Ni<sub>5</sub>GeSn [P4/mmm] by GGA-PBEsol => E<sub>f</sub> -0.21 eV atom⁻¹
SnHgSeTe [Pmc2<sub>1</sub>] by rVV10 => E<sub>f</sub> -0.18 eV atom⁻¹
CdHgZn<sub>4</sub>S<sub>6</sub> [P3m1] by DFT-LDA (remark: doubtful: it includes the strain energy of another functional's geometry) => E<sub>f</sub> -0.71 eV atom⁻¹
NaRbS [P4<sub>2</sub>/mmc] by r2SCAN+rVV10 (remark: doubtful: it includes the strain energy of another functional's geometry) => E<sub>f</sub> -1.13 eV atom⁻¹
Mo<sub>3</sub>CP<sub>2</sub> [R32] by GGA-PBEsol => E<sub>f</sub> -0.40 eV atom⁻¹
V<sub>3</sub>Se<sub>2</sub> [I4/mmm] by PET-MAD-S 1.6 (machine-learned potential) (remark: doubtful: it includes the strain energy of another functional's geometry) => E<sub>f</sub> -0.67 eV atom⁻¹
TiPdCuAu [I-4m2] by HSE => E<sub>f</sub> -0.43 eV atom⁻¹
Ti2Zn [P-62m] by GGA-PBEsol => E<sub>f</sub> -0.01 eV atom⁻¹